{"compound": "Sc4Sb3S", "space_group": "No. 65", "method": "DFT-PBEsol", "V/N [Å3/atom]": 22.6}
{"compound": "Nb2CuC", "space_group": "P63/mmc", "method": "DFT-PBEsol", "formation enthalpy [eV per atom]": -0.25}
{"compound": "In3Te2(11-20) surface", "space_group": "No. 166", "system": "d_slab = 4.3 Å", "method": "DFT-PBEsol", "avg. NN distance rNN [Å]": 2.892, "film thickness (nucleus to nucleus) [Å]": 2.680, "minimum interatomic distance [Å]": 2.842}
{"compound": "YScInAl", "space_group": "No. 216", "system": "neutral antisite Al on the Y sublattice (AlY), pure-element reservoirs, 32-atom supercell", "method": "DFT (r2SCAN)", "defect formation enthalpy ΔHf [eV]": 1.19}
{"compound": "ScZrZn2(110) surface", "space_group": "No. 123", "system": "d_slab = 11.5 Å", "method": "DFT-PBEsol", "work function φ [eV]": 3.94}
{"compound": "OsBiSe(010) surface", "space_group": "No. 14", "system": "d_slab = 12.8 Å", "method": "DFT-PBEsol", "surface formation energy [J/m2]": 1.09}
{"compound": "AlBP2(100) surface", "space_group": "No. 31", "system": "d_slab = 15.5 Å", "method": "hybrid DFT (HSE06)", "calculated minimum direct band gap [eV]": 2.257}
{"compound": "Ir5ZnAl4", "space_group": "P4/mmm", "system": "(101) surface, 11.7 Å film", "method": "rev-vdW-DF2", "average DOS within approximately ±0.2 eV of the Fermi level [states/eV per atom]": 0.333}
{"compound": "ZrTi4NbN6", "space_group": "No. 156", "system": "neutral N-site vacancy (VN) (site 3 of 6), pure-element reservoirs, 48-atom supercell", "method": "hybrid DFT (HSE06)", "remark": "doubtful: it includes the strain energy of another functional's geometry", "defect formation enthalpy ΔHf [eV]": 2.64}
{"compound": "stannite-type CZGeSe", "method": "Hartree-Fock", "remark": "doubtful", "calculated largest energy gap near the Fermi level [eV]": 7.535, "experiment": "Cu2ZnGeSe4 (tetragonal): band gap 1.63 eV"}
{"compound": "SrCa3Zr4O12", "space_group": "P-42m", "method": "rigid-ion Morse (force field)", "V/N [Å3/atom]": 13.5}
{"compound": "lithium niobite (LiNbO2)", "system": "substitutional B impurity at the O site (BO), sublattice concentration 1/16", "method": "DFT (r2SCAN)", "calculated E_gap (HOMO-LUMO) [eV]": 0.000}
{"compound": "Zr7As4", "space_group": "P-1", "system": "neutral As interstitial, 44-atom cell, Zr-rich", "method": "DFT (LDA)", "remark": "doubtful: it includes the strain energy of another functional's geometry", "defect formation enthalpy ΔHf [eV]": 3.29}
{"compound": "Ti4Nb3VN8", "space_group": "No. 8", "method": "DFT-PBEsol", "average DOS within approximately ±0.4 eV of the Fermi level [states/eV per atom]": 0.454}
{"compound": "Li3IrO4", "space_group": "P-1", "system": "neutral Li vacancy (site 1 of 2), 32-atom cell", "method": "DFT-PBEsol", "remark": "doubtful", "net spin magnetisation per cell [μB]": 0.485, "maximum spin magnetic moment on a single atom [μB]": 0.701}
{"compound": "TiMn2Ga5(100) surface", "space_group": "No. 139", "system": "d_slab = 3.8 Å", "method": "DFT (r2SCAN)", "remark": "doubtful", "surface formation energy [J/m2]": 1.35}
{"compound": "NbV2Mo3Si2", "space_group": "No. 5", "method": "r2SCAN+D3(BJ)", "V/N [Å3/atom]": 14.1}
{"compound": "PbFCl-type bismuth(III) oxybromide", "method": "DFT (LDA)", "calculated bandgap energy [eV]": 2.06, "experiment": "optical gap 2.84 eV (Tauc plot)"}
{"compound": "HfZrI2Br2Cl2", "space_group": "C2", "method": "TM", "remark": "doubtful", "average DOS within approximately ±0.4 eV of the Fermi level [states/eV per atom]": 0.557}
{"compound": "PtNi8(100) surface", "space_group": "No. 139", "system": "d_slab = 3.7 Å", "method": "PBEsol+SOC", "remark": "doubtful", "net magnetic moment μ [μ_B/atom]": 0.68}
{"compound": "Nb4CoNi5Al2", "space_group": "No. 38", "method": "hybrid DFT (HSE06)", "formation enthalpy [eV per atom]": -0.22}
{"compound": "Ge3Se4", "space_group": "C2/m", "system": "(110) surface, 10.7 Å film", "method": "DFT (r2SCAN)", "average DOS within approximately ±0.2 eV of the Fermi level [states/eV per atom]": 0.209}
{"compound": "HfRuPdGa", "space_group": "No. 119", "system": "neutral H in an interstitial position (H(i)), pure-element reservoirs, 32-atom supercell", "method": "N12", "remark": "doubtful: it includes the strain energy of another functional's geometry", "defect formation enthalpy ΔHf [eV]": 0.37}
{"compound": "Ir3PtGa4(110) surface", "space_group": "No. 123", "system": "d_slab = 6.2 Å", "method": "DFT-PBEsol", "average DOS within approximately ±0.2 eV of the Fermi level [states/eV per atom]": 0.651}